Computed values

Formula; Case; Functional; Ionization energy [eV]
ferroelectric NaNO2; (010) slab, 8.1 Å film; MS2; 6.55